According to PBEsol, Ga₂InScO₆ [R3] (1/1 superlattice) has a volume of 10.8 A^3/atom. At the LDA level, an isolated sheet of BiSbTe₃ shows an E_vac − E_VBM of 5.32 eV. At the optB86b-vdW level, a sheet of SnSSe (two layers, turned 180°, S over S) (remark: doubtful) shows an E_vac − E_VBM of 5.93 eV. According to SevenNet-0 (machine-learned potential), ordered Si₀.₅Ge₀.₅ [Pmma] (4/4 superlattice) has a bulk modulus K of 68 GPa. At the PBEsol level, CuRuRhNiAl4 [Pm] (2 + 2 superlattice) shows a mean density of states in a window of roughly ±0.4 eV centred on E_F of 0.349 states/eV per atom. At the PBE level, Ga6As4BiSb [Pmn21] (2 + 2 superlattice) shows a ΔH_f of -0.21 eV atom⁻¹. At the r2SCAN level, ordered Ta₀.₅Nb₀.₅C [P6̄m2] shows a mean density of states in a window of roughly ±0.4 eV centred on E_F of 0.397 states/eV per atom. In the lab, ZnSe (F-43m) shows a hole mass of 0.6 m_e (density-of-states). At the GLLB-SC level, 4H-ZnSe [P6₃mc] shows a harmonic average of the effective mass of holes over crystal directions of 0.297 m_0. According to LDA, an isolated sheet of ScGe₂SbS₅ (bilayer, 0° twist, S atop S) (remark: doubtful) has a work function of 6.49 eV. At the MACE-MPA-0 (machine-learned potential) level, ordered ZnSn₀.₅Si₀.₅O₃ [R3] shows a volume of 10.2 A^3/atom. At the WC level, PtNiPdFe [P4/mmm] (2/2 superlattice) (remark: doubtful: it includes the strain energy of another functional's geometry) shows a ΔH_f of -0.11 eV atom⁻¹. At the LDA level, an isolated sheet of VPO₃ (bilayer, 180° twist, O on top of O) (remark: doubtful: it includes the strain energy of another functional's geometry) shows a bilayer binding energy of -1.427 J m⁻².